With rev-vdW-DF2, we obtain for HfSr₂S₄(1 0 0) in Pbam, No. 55 (film 10.9 angstroms in thickness) a CBM depth below vacuum of 4.03 eV. With r²SCAN+D3(BJ)-ATM, we obtain for a Lu-for-Ta substitution in α-tantalum hemicarbide in P-3m1, No. 164 (1/18 substitution) a density of states within about 0.4 eV of the Fermi energy of 0.329 states/eV per atom. With DFT-HSE06, we obtain for CaAg2Ga2 in P4/nmm a density of states within about 0.4 eV of the Fermi energy of 0.369 states/eV per atom. With DFT-PBEsol, we obtain for HfZrBi in Pnma a softest optical mode frequency at q = 0 (negative if unstable) of 29.88 cm-1. Calculations on Cu₁₀RuCo in Cm, No. 8 with PET-OMat-S (machine-learned potential) yield a volume of 12.0 Å³ per atom. With r²SCAN+SOC, we obtain for Ir₂Nb₂Mg(1 0 0) in P4/mbm, No. 127 (film 3.8 angstroms in thickness) a density of states within about 0.2 eV of the Fermi energy of 1.380 states/eV per atom. Calculations on a Se-for-Ge substitution in beta-germanium nitride (1/18 substitution) with MACE-MPA-0 (machine-learned potential) yield a substitution energy of 4.88 eV. Calculations on Sc₄PS₄ in I4/m, No. 87 with MACE-MPA-0 (machine-learned potential) yield a Hill-averaged shear modulus GH of 52.60 GPa, an isotropic Young's modulus in the Voigt–Reuss–Hill (VRH) scheme of 125.1 GPa, a C11 of 151.1 GPa, a C12 of 16.21 GPa, a C13 of 21.08 GPa and a C33 of 189.0 GPa. With LAK, we obtain for Sn₂BO₃Cl in P321, No. 150 an average electron effective mass of 1.00 m_e. With PBEsol+DMFT, we obtain for a (001) film of WCr2 (about 13 Å thick, with V for the outermost Cr) a largest long-lived d-shell local moment in the paramagnetic state of 1.024 Bohr magnetons, a max. d-shell μ_inst of 2.160 Bohr magnetons and a quasiparticle mass enhancement factor m*/mb of 1.698. Calculations on a (110)-oriented film of FeMn₂Ge (around 8 angstroms thick, outermost manganese swapped out for rhenium) with DFT-PBEsol (remark: doubtful) yield an electron work function of 4.70 eV. With PET-OMat-S (machine-learned potential), we obtain for a Ru-for-Fe substitution in Fe₃Mn in P6₃/mmc, No. 194 (1/18 substitution) a substitution energy of 0.22 eV.